Calculated properties

With MACE-MPA-0 (machine-learned potential), we obtain for Ag2HgSiO4 (space group Pmn21, no. 31) a V/N of 15.1 A^3/atom.